DFT results

formula & system & theory & remark & surface reaction barrier from the adsorbed reactant, E_act [eV] & E_a,rev (from an intermediate) [eV] & overall energy barrier including desorption (largest rise from any state to a later one) [eV] \\
\hline
mixed NH2- and H-terminated Si(100)-(2×1), one of each on every dimer, NH2 all on one side of the dimer row & reaction N-H* + MoO2Cl2 → N-MoO2Cl* + HCl (first ligand exchange), 1.18 nm² surface cell & HSE06-D3(BJ)//r²SCAN+rVV10 with a CCSD(T) cluster correction & r2SCAN+rVV10 missed its lab check on barriers & 0.62 & 0.48 & 1.15 \\